Relaxed structures from a DFT study of Mn substituting for Si at the coincidence interface of tetragonal WSi2(110) with Ti-terminated TiN(111)

They can include metastable forms and reference structures, such as a clean host or a free molecule. Learned potentials proposed many of the starting structures, and made any amorphous part.

A periodic cell (MnN27Si47Ti36W24, net moment 4.2 μB), relaxed in r2SCAN with the first 30 atoms held:
135
Lattice="9.0291 0 0 4.4596 7.8509 0 1.1133 0.648 23.2139" pbc="T T T"
N 1.393 0.815 18.825
N 4.409 0.815 18.827
N 7.416 0.819 18.832
N 2.883 3.438 18.827
N 5.902 3.44 18.822
N 8.902 3.415 18.766
N 4.371 6.05 18.832
N 7.362 6.061 18.766
N 10.405 6.061 18.758
Ti 8.887 5.177 19.726
Ti 10.403 2.574 19.937
Ti 7.372 7.781 19.937
Ti 4.415 2.574 20.029
Ti 7.415 2.587 19.98
Ti 5.908 5.177 19.98
Ti 11.872 5.18 19.973
Ti 10.364 7.771 19.973
Ti 13.375 7.789 20.056
Si 8.938 2.495 22.19
Si 11.162 3.832 22.215
Si 6.611 3.853 22.22
Si 6.58 6.546 22.19
Si 11.195 6.52 22.194
Si 8.841 7.819 22.215
W 6.651 1.257 22.339
W 4.374 5.169 22.339
W 8.888 5.178 22.281
W 2.152 1.257 22.361
Si 4.374 2.55 22.499
Si 13.404 7.806 22.52
Si 6.669 1.263 1.337
W 8.916 2.571 1.341
Si 6.66 3.881 1.296
Si 11.165 3.878 1.339
Si 4.388 5.182 1.336
Si 8.893 5.181 1.292
W 6.636 6.489 1.34
Si 8.883 7.8 1.339
Si 2.141 1.251 1.394
W 4.419 2.577 1.369
W 11.133 6.485 1.372
Si 13.415 7.813 1.402
W 1.035 0.607 3.628
W 5.549 0.604 3.62
Si 3.297 1.924 3.635
Si 7.803 1.926 3.617
Si 5.528 3.222 3.631
Si 10.031 3.221 3.616
W 3.262 4.533 3.62
W 7.776 4.531 3.611
Si 5.524 5.84 3.617
Si 10.024 5.839 3.625
Si 7.751 7.138 3.615
Si 12.263 7.142 3.629
Si 2.163 1.263 5.894
Si 6.663 1.264 5.906
W 4.412 2.572 5.886
W 8.92 2.571 5.884
Si 6.658 3.88 5.887
Si 11.183 3.879 5.899
Si 4.386 5.176 5.906
Si 8.886 5.177 5.88
W 6.637 6.493 5.884
W 11.15 6.495 5.883
Si 8.892 7.816 5.899
Si 13.407 7.808 5.889
W 1.076 0.63 8.09
W 7.761 4.522 8.131
Si 10.039 5.848 8.123
Si 12.25 7.135 8.133
W 5.543 0.619 8.172
Si 3.286 1.917 8.219
Si 7.813 1.9 8.207
Si 5.526 3.221 8.214
Si 10.048 3.226 8.172
W 3.272 4.521 8.172
Si 5.506 5.862 8.207
Si 7.764 7.15 8.172
Si 8.917 5.195 10.225
Mn 13.373 7.788 10.258
W 4.401 2.565 10.443
W 8.92 2.638 10.398
W 6.695 6.46 10.398
W 11.086 6.457 10.377
Si 2.054 1.201 10.528
Si 6.736 1.176 10.519
Si 6.668 3.886 10.5
Si 11.167 3.901 10.512
Si 4.346 5.282 10.518
Si 8.904 7.79 10.512
Ti 7.38 2.568 12.741
Ti 5.873 5.156 12.741
Ti 8.878 5.172 12.702
Ti 10.439 2.562 12.754
Ti 11.908 5.17 12.789
Ti 7.38 7.819 12.753
Ti 10.371 7.809 12.789
Ti 13.399 7.804 12.76
Ti 4.399 2.567 13.003
N 8.914 1.7 13.904
N 7.383 4.302 13.896
N 10.405 4.305 13.899
N 5.877 6.919 13.904
N 8.878 6.929 13.899
N 11.889 6.925 13.908
N 2.885 1.684 13.971
N 5.921 1.685 13.966
N 4.385 4.324 13.966
Ti 1.405 0.823 15.122
Ti 7.411 0.82 15.13
Ti 8.904 3.437 15.069
Ti 4.369 6.046 15.13
Ti 7.383 6.053 15.069
Ti 10.387 6.051 15.084
Ti 4.402 0.792 15.159
Ti 2.859 3.444 15.16
Ti 5.918 3.449 15.16
N 8.887 5.178 16.328
N 7.413 2.55 16.366
N 10.405 2.549 16.367
N 4.398 2.565 16.403
N 5.874 5.193 16.367
N 11.91 5.195 16.368
N 7.351 7.796 16.367
N 10.395 7.797 16.368
N 13.387 7.797 16.368
Ti 2.904 1.695 17.649
Ti 8.92 1.696 17.608
Ti 7.373 4.296 17.569
Ti 10.421 4.302 17.568
Ti 5.876 6.925 17.608
Ti 8.883 6.944 17.568
Ti 11.882 6.92 17.617
Ti 5.902 1.69 17.66
Ti 4.381 4.304 17.66

A slab (MnN27Si47Ti36W24, net moment 7.5 μB), relaxed in r2SCAN with the first 30 atoms held:
135
Lattice="9.0291 0 0 4.4596 7.8509 0 0 0 33.88" pbc="T T F"
N 1.391 0.818 12.52
N 4.408 0.818 12.522
N 7.414 0.821 12.527
N 2.881 3.44 12.522
N 5.901 3.442 12.517
N 8.901 3.417 12.461
N 4.369 6.053 12.527
N 7.361 6.063 12.461
N 10.404 6.063 12.454
Ti 8.886 5.18 13.422
Ti 10.402 2.576 13.632
Ti 7.371 7.783 13.632
Ti 4.413 2.576 13.725
Ti 7.414 2.59 13.675
Ti 5.907 5.179 13.675
Ti 11.871 5.183 13.668
Ti 10.363 7.774 13.668
Ti 13.374 7.792 13.751
Si 8.937 2.497 15.885
Si 11.16 3.834 15.91
Si 6.61 3.855 15.916
Si 6.579 6.549 15.885
Si 11.193 6.523 15.89
Si 8.839 7.822 15.91
W 6.65 1.259 16.034
W 4.373 5.172 16.034
W 8.887 5.18 15.976
W 2.151 1.26 16.056
Si 4.372 2.553 16.194
Si 13.402 7.808 16.215
Ti 4.402 2.57 6.504
Ti 7.402 2.569 6.503
Ti 10.422 2.564 6.504
Ti 5.883 5.179 6.503
Ti 8.898 5.187 6.504
Ti 11.905 5.185 6.503
Ti 7.37 7.808 6.504
Ti 10.382 7.802 6.503
Ti 13.394 7.803 6.501
N 2.9 1.696 7.611
N 5.909 1.694 7.612
N 8.916 1.693 7.608
N 4.384 4.313 7.612
N 7.394 4.311 7.606
N 10.406 4.31 7.605
N 5.869 6.928 7.608
N 8.88 6.931 7.605
N 11.895 6.931 7.609
Ti 1.398 0.821 8.82
Ti 4.408 0.822 8.82
Ti 7.418 0.823 8.826
Ti 2.886 3.438 8.82
Ti 5.894 3.438 8.82
Ti 8.904 3.436 8.802
Ti 4.372 6.055 8.826
Ti 7.379 6.057 8.802
Ti 10.393 6.057 8.802
N 8.891 5.183 10.043
N 4.398 2.567 10.084
N 7.403 2.555 10.064
N 10.416 2.555 10.064
N 5.872 5.187 10.064
N 11.913 5.187 10.065
N 7.36 7.807 10.064
N 10.388 7.808 10.065
N 13.386 7.799 10.071
Ti 2.906 1.699 11.334
Ti 5.899 1.695 11.348
Ti 8.918 1.697 11.312
Ti 4.381 4.303 11.348
Ti 7.373 4.299 11.268
Ti 10.421 4.304 11.27
Ti 5.874 6.928 11.312
Ti 8.883 6.947 11.27
Ti 11.88 6.923 11.316
Si 5.532 0.598 18.248
Si 7.78 1.913 18.246
W 10.026 3.22 18.249
Si 3.245 4.527 18.247
Si 7.77 4.53 18.207
Si 5.5 5.832 18.246
Si 10.005 5.831 18.204
W 7.745 7.14 18.249
Si 1.035 0.61 18.313
Si 3.252 1.901 18.305
W 5.529 3.226 18.279
W 12.244 7.134 18.282
W 2.142 1.255 20.542
W 6.656 1.255 20.528
Si 4.401 2.569 20.546
Si 8.908 2.573 20.526
Si 6.64 3.872 20.54
Si 11.14 3.871 20.525
W 4.372 5.18 20.529
W 8.886 5.181 20.523
Si 6.631 6.488 20.527
Si 11.132 6.489 20.544
Si 8.864 7.788 20.525
Si 13.371 7.792 20.544
Si 1.016 0.603 22.814
Si 5.54 0.605 22.815
Si 3.263 1.909 22.814
Si 7.775 1.907 22.813
W 5.516 3.219 22.791
W 10.025 3.215 22.791
Si 3.25 4.528 22.802
Si 7.767 4.527 22.805
Si 5.493 5.833 22.801
Si 10.004 5.83 22.805
W 7.742 7.143 22.79
W 12.257 7.142 22.791
W 6.646 1.25 25.039
W 2.146 1.251 25.04
W 4.367 5.178 25.031
W 8.884 5.186 25.039
Si 4.394 2.568 25.093
Si 8.895 2.559 25.129
Si 6.644 3.858 25.11
Si 11.144 3.868 25.078
Si 6.623 6.491 25.081
Si 11.138 6.49 25.093
Si 8.872 7.8 25.098
Si 13.372 7.809 25.111
W 5.509 3.238 27.233
W 10.03 3.219 27.228
W 7.75 7.147 27.211
W 12.273 7.128 27.233
Si 3.282 4.546 27.349
Si 5.488 5.831 27.337
Si 1.045 0.613 27.41
Si 5.606 0.644 27.436
Si 3.242 1.882 27.358
Si 7.786 4.544 27.409
Si 9.975 5.828 27.358
Mn 7.793 1.917 27.631

A slab (MnN27Si47Ti36W24, net moment 7.7 μB), relaxed in r2SCAN with the first 30 atoms held:
135
Lattice="9.0291 0 0 4.4596 7.8509 0 0 0 33.88" pbc="T T F"
N 1.391 0.818 12.52
N 4.408 0.818 12.522
N 7.414 0.821 12.527
N 2.881 3.44 12.522
N 5.901 3.442 12.517
N 8.901 3.417 12.461
N 4.369 6.053 12.527
N 7.361 6.063 12.461
N 10.404 6.063 12.454
Ti 8.886 5.18 13.422
Ti 10.402 2.576 13.632
Ti 7.371 7.783 13.632
Ti 4.413 2.576 13.725
Ti 7.414 2.59 13.675
Ti 5.907 5.179 13.675
Ti 11.871 5.183 13.668
Ti 10.363 7.774 13.668
Ti 13.374 7.792 13.751
Si 8.937 2.497 15.885
Si 11.16 3.834 15.91
Si 6.61 3.855 15.916
Si 6.579 6.549 15.885
Si 11.193 6.523 15.89
Si 8.839 7.822 15.91
W 6.65 1.259 16.034
W 4.373 5.172 16.034
W 8.887 5.18 15.976
W 2.151 1.26 16.056
Si 4.372 2.553 16.194
Si 13.402 7.808 16.215
Ti 4.402 2.57 6.504
Ti 7.403 2.568 6.502
Ti 10.422 2.564 6.503
Ti 5.883 5.18 6.503
Ti 8.898 5.187 6.504
Ti 11.905 5.185 6.503
Ti 7.37 7.808 6.503
Ti 10.382 7.803 6.503
Ti 13.394 7.803 6.501
N 2.9 1.696 7.611
N 5.909 1.694 7.611
N 8.916 1.693 7.608
N 4.384 4.313 7.612
N 7.394 4.311 7.606
N 10.406 4.31 7.605
N 5.869 6.929 7.608
N 8.88 6.931 7.605
N 11.895 6.931 7.609
Ti 1.398 0.821 8.82
Ti 4.408 0.823 8.82
Ti 7.418 0.823 8.826
Ti 2.886 3.438 8.82
Ti 5.894 3.438 8.82
Ti 8.904 3.436 8.802
Ti 4.372 6.055 8.826
Ti 7.379 6.057 8.802
Ti 10.393 6.057 8.802
N 8.891 5.183 10.043
N 4.398 2.567 10.084
N 7.403 2.555 10.063
N 10.416 2.555 10.064
N 5.872 5.187 10.064
N 11.913 5.187 10.065
N 7.36 7.807 10.064
N 10.388 7.808 10.065
N 13.386 7.799 10.071
Ti 2.906 1.699 11.334
Ti 5.899 1.695 11.347
Ti 8.918 1.697 11.312
Ti 4.381 4.303 11.348
Ti 7.372 4.299 11.268
Ti 10.421 4.304 11.27
Ti 5.874 6.928 11.312
Ti 8.883 6.947 11.27
Ti 11.88 6.923 11.316
Si 5.532 0.597 18.248
Si 7.78 1.912 18.247
W 10.026 3.219 18.248
Si 3.245 4.526 18.248
Si 7.77 4.53 18.206
Si 5.499 5.831 18.247
Si 10.006 5.831 18.204
W 7.745 7.139 18.248
Si 1.034 0.61 18.316
Si 3.251 1.9 18.305
W 5.528 3.225 18.278
W 12.243 7.134 18.283
W 2.142 1.254 20.545
W 6.656 1.255 20.528
Si 4.396 2.567 20.545
Si 8.909 2.573 20.524
Si 6.64 3.872 20.532
Si 11.144 3.873 20.526
W 4.372 5.179 20.528
W 8.889 5.181 20.52
Si 6.631 6.488 20.524
Si 11.133 6.487 20.547
Si 8.865 7.788 20.527
Si 13.371 7.79 20.547
Si 1.023 0.603 22.807
Si 5.525 0.62 22.829
Si 3.269 1.91 22.847
Si 7.78 1.905 22.803
W 5.526 3.224 22.775
W 10.02 3.223 22.786
Si 3.261 4.51 22.829
Si 7.772 4.531 22.799
Si 5.492 5.836 22.803
Si 10.005 5.831 22.804
W 7.745 7.132 22.786
W 12.256 7.141 22.797
W 6.695 1.23 25.046
W 4.37 5.225 25.046
W 2.118 1.24 25.062
Mn 4.366 2.549 25.14
Si 8.908 2.57 25.093
Si 6.604 3.851 25.062
Si 11.16 3.852 25.093
W 8.876 5.174 25.052
Si 6.628 6.487 25.093
Si 11.129 6.485 25.094
Si 8.855 7.812 25.093
Si 13.382 7.796 25.089
W 5.518 3.22 27.223
W 10.019 3.223 27.225
W 7.744 7.131 27.225
W 12.258 7.142 27.22
Si 1.051 0.619 27.393
Si 5.564 0.631 27.354
Si 3.226 1.885 27.383
Si 7.742 1.882 27.375
Si 3.29 4.538 27.354
Si 7.808 4.552 27.364
Si 5.453 5.814 27.375
Si 9.98 5.816 27.395

A slab (MnN27Si47Ti36W24, net moment 7.8 μB), relaxed in r2SCAN with the first 30 atoms held:
135
Lattice="9.0291 0 0 4.4596 7.8509 0 0 0 33.88" pbc="T T F"
N 1.391 0.818 12.52
N 4.408 0.818 12.522
N 7.414 0.821 12.527
N 2.881 3.44 12.522
N 5.901 3.442 12.517
N 8.901 3.417 12.461
N 4.369 6.053 12.527
N 7.361 6.063 12.461
N 10.404 6.063 12.454
Ti 8.886 5.18 13.422
Ti 10.402 2.576 13.632
Ti 7.371 7.783 13.632
Ti 4.413 2.576 13.725
Ti 7.414 2.59 13.675
Ti 5.907 5.179 13.675
Ti 11.871 5.183 13.668
Ti 10.363 7.774 13.668
Ti 13.374 7.792 13.751
Si 8.937 2.497 15.885
Si 11.16 3.834 15.91
Si 6.61 3.855 15.916
Si 6.579 6.549 15.885
Si 11.193 6.523 15.89
Si 8.839 7.822 15.91
W 6.65 1.259 16.034
W 4.373 5.172 16.034
W 8.887 5.18 15.976
W 2.151 1.26 16.056
Si 4.372 2.553 16.194
Si 13.402 7.808 16.215
Mn 7.427 0.84 4.377
Ti 7.408 2.546 6.53
Ti 4.419 2.556 6.481
Ti 10.402 2.555 6.481
Ti 5.879 5.18 6.497
Ti 8.899 5.182 6.5
Ti 11.908 5.205 6.481
Ti 7.373 7.81 6.499
Ti 10.4 7.817 6.529
Ti 13.374 7.813 6.526
N 2.899 1.702 7.594
N 5.905 1.697 7.628
N 8.922 1.694 7.625
N 4.379 4.308 7.595
N 7.393 4.322 7.6
N 10.413 4.307 7.588
N 5.879 6.924 7.602
N 8.873 6.925 7.598
N 11.894 6.926 7.624
Ti 1.403 0.82 8.821
Ti 4.404 0.821 8.82
Ti 2.886 3.438 8.803
Ti 5.893 3.442 8.82
Ti 8.906 3.441 8.803
Ti 4.376 6.052 8.825
Ti 7.379 6.057 8.799
Ti 10.39 6.053 8.802
Ti 7.418 0.822 8.854
N 8.892 5.182 10.045
N 4.396 2.569 10.079
N 7.403 2.558 10.068
N 10.419 2.556 10.059
N 5.871 5.186 10.065
N 11.913 5.185 10.06
N 7.36 7.807 10.065
N 10.385 7.806 10.069
N 13.39 7.797 10.075
Ti 2.906 1.701 11.33
Ti 5.898 1.696 11.348
Ti 8.919 1.697 11.313
Ti 4.379 4.303 11.344
Ti 7.373 4.298 11.266
Ti 10.422 4.303 11.266
Ti 5.873 6.929 11.31
Ti 8.883 6.947 11.267
Ti 11.881 6.921 11.317
Si 5.532 0.597 18.246
Si 7.781 1.913 18.247
W 10.027 3.22 18.249
Si 3.245 4.526 18.247
Si 7.77 4.53 18.207
Si 5.5 5.832 18.246
Si 10.005 5.831 18.205
W 7.745 7.139 18.249
Si 1.035 0.61 18.313
Si 3.252 1.901 18.306
W 5.529 3.226 18.279
W 12.244 7.134 18.282
W 2.142 1.256 20.543
W 6.657 1.255 20.526
Si 4.402 2.569 20.547
Si 8.909 2.573 20.527
Si 6.641 3.872 20.541
Si 11.142 3.871 20.527
W 4.371 5.179 20.529
W 8.888 5.179 20.523
Si 6.63 6.487 20.526
Si 11.133 6.488 20.545
Si 8.865 7.788 20.523
Si 13.372 7.792 20.546
Si 1.015 0.599 22.817
Si 5.542 0.605 22.815
Si 3.267 1.909 22.811
Si 7.777 1.907 22.803
W 5.513 3.226 22.791
W 10.025 3.214 22.8
Si 3.251 4.527 22.811
Si 7.765 4.526 22.808
Si 5.49 5.83 22.804
Si 10.006 5.831 22.802
W 7.741 7.141 22.779
W 12.262 7.135 22.791
W 2.148 1.249 25.034
W 6.633 1.24 24.997
W 4.37 5.178 25.046
W 8.885 5.186 25.033
Si 4.402 2.568 25.102
Si 8.891 2.554 25.129
Si 6.655 3.838 25.125
Si 11.138 3.862 25.106
Si 6.615 6.485 25.07
Si 11.143 6.494 25.101
Si 8.875 7.801 25.07
Si 13.361 7.826 25.126
W 5.526 3.233 27.247
W 10.015 3.209 27.238
W 12.278 7.143 27.247
W 7.763 7.153 27.176
Si 3.271 4.538 27.345
Si 1.087 0.585 27.386
Si 5.585 0.63 27.352
Si 3.252 1.866 27.354
Si 7.784 4.593 27.385
Si 5.515 5.845 27.351
Si 9.967 5.842 27.354

A slab (MnN27Si47Ti36W24, net moment 0.9 μB), relaxed in r2SCAN with the first 30 atoms held:
135
Lattice="9.0291 0 0 4.4596 7.8509 0 0 0 33.88" pbc="T T F"
N 1.391 0.818 12.52
N 4.408 0.818 12.522
N 7.414 0.821 12.527
N 2.881 3.44 12.522
N 5.901 3.442 12.517
N 8.901 3.417 12.461
N 4.369 6.053 12.527
N 7.361 6.063 12.461
N 10.404 6.063 12.454
Ti 8.886 5.18 13.422
Ti 10.402 2.576 13.632
Ti 7.371 7.783 13.632
Ti 4.413 2.576 13.725
Ti 7.414 2.59 13.675
Ti 5.907 5.179 13.675
Ti 11.871 5.183 13.668
Ti 10.363 7.774 13.668
Ti 13.374 7.792 13.751
Si 8.937 2.497 15.885
Si 11.16 3.834 15.91
Si 6.61 3.855 15.916
Si 6.579 6.549 15.885
Si 11.193 6.523 15.89
Si 8.839 7.822 15.91
W 6.65 1.259 16.034
W 4.373 5.172 16.034
W 8.887 5.18 15.976
W 2.151 1.26 16.056
Si 4.372 2.553 16.194
Si 13.402 7.808 16.215
Mn 7.435 0.847 4.391
Ti 7.407 2.546 6.529
Ti 4.409 2.563 6.484
Ti 10.411 2.56 6.483
Ti 5.878 5.18 6.491
Ti 8.899 5.182 6.492
Ti 11.909 5.193 6.484
Ti 7.373 7.811 6.491
Ti 10.401 7.817 6.525
Ti 13.373 7.813 6.523
N 2.899 1.701 7.595
N 5.902 1.699 7.63
N 8.925 1.696 7.628
N 4.38 4.309 7.597
N 7.393 4.323 7.599
N 10.411 4.308 7.589
N 5.878 6.924 7.6
N 8.873 6.925 7.596
N 11.895 6.922 7.627
Ti 1.403 0.821 8.82
Ti 4.404 0.822 8.819
Ti 2.885 3.438 8.808
Ti 5.891 3.442 8.82
Ti 8.907 3.441 8.802
Ti 4.375 6.051 8.826
Ti 7.379 6.057 8.794
Ti 10.39 6.052 8.802
Ti 7.418 0.822 8.856
N 8.891 5.183 10.042
N 4.397 2.568 10.08
N 7.403 2.559 10.066
N 10.418 2.556 10.059
N 5.872 5.186 10.062
N 11.913 5.186 10.06
N 7.36 7.807 10.062
N 10.384 7.806 10.067
N 13.39 7.797 10.074
Ti 2.906 1.701 11.332
Ti 5.898 1.696 11.349
Ti 8.919 1.697 11.313
Ti 4.379 4.303 11.346
Ti 7.373 4.298 11.266
Ti 10.422 4.303 11.268
Ti 5.873 6.929 11.31
Ti 8.883 6.947 11.267
Ti 11.882 6.922 11.318
Si 5.531 0.597 18.246
Si 7.78 1.913 18.247
W 10.026 3.22 18.248
Si 3.244 4.526 18.247
Si 7.769 4.53 18.207
Si 5.499 5.832 18.246
Si 10.005 5.831 18.205
W 7.744 7.139 18.248
Si 1.034 0.61 18.313
Si 3.251 1.901 18.306
W 5.528 3.226 18.279
W 12.243 7.134 18.282
W 2.14 1.256 20.542
W 6.655 1.255 20.526
Si 4.4 2.568 20.547
Si 8.907 2.572 20.527
Si 6.638 3.871 20.541
Si 11.139 3.871 20.526
W 4.369 5.179 20.529
W 8.886 5.179 20.523
Si 6.628 6.486 20.526
Si 11.131 6.488 20.545
Si 8.863 7.788 20.523
Si 13.37 7.791 20.546
Si 1.012 0.599 22.817
Si 5.539 0.604 22.815
Si 3.263 1.909 22.811
Si 7.774 1.907 22.803
W 5.51 3.225 22.791
W 10.022 3.213 22.8
Si 3.247 4.527 22.811
Si 7.762 4.525 22.808
Si 5.487 5.83 22.804
Si 10.003 5.83 22.802
W 7.737 7.141 22.778
W 12.259 7.134 22.791
W 2.143 1.249 25.034
W 6.628 1.239 24.997
W 4.366 5.178 25.046
W 8.881 5.186 25.032
Si 4.397 2.567 25.102
Si 8.886 2.554 25.129
Si 6.651 3.838 25.126
Si 11.134 3.862 25.105
Si 6.611 6.484 25.069
Si 11.139 6.493 25.101
Si 8.871 7.8 25.07
Si 13.357 7.825 25.127
W 5.52 3.233 27.248
W 10.011 3.209 27.237
W 12.273 7.141 27.248
W 7.759 7.152 27.175
Si 3.266 4.538 27.344
Si 5.511 5.844 27.35
Si 1.083 0.585 27.385
Si 5.581 0.629 27.352
Si 3.248 1.865 27.354
Si 7.78 4.592 27.385
Si 9.963 5.842 27.353
